{"compound": "fcc Ir", "space_group": "Fm-3m", "system": "+1.6% biaxial strain in the (111) plane", "method": "HSE", "near-Fermi-level density of states (DOS, window half-width ≈ 0.2 eV) [states/eV per atom]": 0.743, "average Fermi velocity [10⁵ m/s]": 9.269}
{"compound": "Ga₂Sr₃As₄", "space_group": "C2/m", "method": "r²SCAN", "near-Fermi-level density of states (DOS, window half-width ≈ 0.2 eV) [states/eV per atom]": 0.078}
{"compound": "Fe₂CeSi₂", "space_group": "I4/mmm", "method": "HSE", "near-Fermi-level density of states (DOS, window half-width ≈ 0.2 eV) [states/eV per atom]": 0.500}
{"compound": "ZnAu₃", "space_group": "P4/mmm", "method": "r²SCAN", "near-Fermi-level density of states (DOS, window half-width ≈ 0.2 eV) [states/eV per atom]": 0.268, "average Fermi velocity [10⁵ m/s]": 11.61, "Drude plasma energy ħω_p averaged over directions [eV]": 8.540, "ħω_p,ab [eV]": 8.607, "c-axis unscreened plasma energy [eV]": 8.405, "ρ × λ (directional average) [10⁻¹⁶ Ω m²]": 9.063}
{"compound": "Nb2Ru", "space_group": "I4/mcm", "system": "on the lattice of Nb2Fe", "method": "r2SCAN+rVV10", "near-Fermi-level density of states (DOS, window half-width ≈ 0.2 eV) [states/eV per atom]": 0.940}
{"compound": "ScNiSn", "space_group": "P63mc", "method": "r²SCAN", "near-Fermi-level density of states (DOS, window half-width ≈ 0.2 eV) [states/eV per atom]": 0.697, "Drude plasma energy ħω_p averaged over directions [eV]": 4.045, "ħω_p,ab [eV]": 3.792, "c-axis unscreened plasma energy [eV]": 4.509, "ρ × λ (directional average) [10⁻¹⁶ Ω m²]": 12.25, "in-plane ρλ product [10⁻¹⁶ Ω m²]": 14.88}
{"compound": "ZnPtAgHf", "space_group": "I4̄m2", "method": "GGA-PBEsol", "near-Fermi-level density of states (DOS, window half-width ≈ 0.2 eV) [states/eV per atom]": 0.526, "average Fermi velocity [10⁵ m/s]": 5.136, "polycrystalline shear modulus in the Voigt-Reuss-Hill approximation [GPa]": 23.48, "Hill Young's modulus EH [GPa]": 67.23, "Drude plasma energy ħω_p averaged over directions [eV]": 4.870, "ρ × λ (directional average) [10⁻¹⁶ Ω m²]": 11.52}
{"compound": "AlZn₃", "space_group": "Imm2", "method": "GGA-PBEsol", "near-Fermi-level density of states (DOS, window half-width ≈ 0.2 eV) [states/eV per atom]": 0.335, "average Fermi velocity [10⁵ m/s]": 10.95}
{"compound": "ZnPtY₂", "space_group": "Amm2", "method": "r2SCAN+SOC", "near-Fermi-level density of states (DOS, window half-width ≈ 0.2 eV) [states/eV per atom]": 0.753, "average Fermi velocity [10⁵ m/s]": 3.201}
{"compound": "Sn₂Al₃RhTi₃", "space_group": "P6̄2m", "method": "PBEsol+SOC", "near-Fermi-level density of states (DOS, window half-width ≈ 0.2 eV) [states/eV per atom]": 1.090}
{"compound": "Al₂TiSi₂", "space_group": "P3̄m1", "system": "constrained to the ScAl₂Si₂ lattice", "method": "r²SCAN", "near-Fermi-level density of states (DOS, window half-width ≈ 0.2 eV) [states/eV per atom]": 0.491, "Drude plasma energy ħω_p averaged over directions [eV]": 2.463, "ħω_p,ab [eV]": 2.734, "c-axis unscreened plasma energy [eV]": 1.800, "ρ × λ (directional average) [10⁻¹⁶ Ω m²]": 28.45, "in-plane ρλ product [10⁻¹⁶ Ω m²]": 24.37}
{"compound": "Rh3Cu2In", "space_group": "P4/mmm", "method": "DFT-LDA", "near-Fermi-level density of states (DOS, window half-width ≈ 0.2 eV) [states/eV per atom]": 1.278, "spin polarisation of the electronic states near the Fermi level [%]": -18.58, "maximum site-projected spin moment [μB]": 0.554}